| Compound | System | Functional | Remark | Core-level Hf 4f7/2 binding energy (from the vacuum level of the adsorbate-free surface, calibrated to one measured line) [eV] |
|---|---|---|---|---|
| hydroxylated monoclinic HfO2(-111), with 2.3 terminal OH and 2.3 bridging OH per nm² | surface Hf atom (bonded to 6 O, and to C of the adsorbate; 1.5 Å below the adsorbate-free surface's top heavy atom; one of 2 alike) beside intact adsorbed MgCp2, coverage 0.76 per nm² | r2SCAN ΔSCF on r2SCAN+rVV10 geometries | its lab check passed, but had no case like this; partly dissociated, with a bond stretched by over 18%; its calibration, in a metal, may not carry over; less sure for a transition metal in a compound | 21.33 |